First-principles data

crystal; space group; system; theory; result
PbBrI; No. 166; neutral native Br interstitial, 24-atom host supercell; HSE06+D3(BJ); "calculated widest gap near the Fermi level 3.003 eV; calculated gap between filled and empty levels 0.000 eV; net spin moment of the cell 1 μB; largest spin moment on one atom 0.271 μB"
Ga₂MnCr₃; No. 99; -; r2SCAN; "lattice constant a 2.913 Å; lattice constant c 8.504 Å"